Calculated properties

Compound & Case & Method & Remark & Adsorption energy (negative if bound) [eV] \\
\hline
Si(OEt)4 adsorbed on bare α-quartz SiO2(0001), closed by siloxane bridges & coverage 0.70 per nm², intact & ωB97M-V//r2SCAN+rVV10 & not checked against measurements & -0.85 \\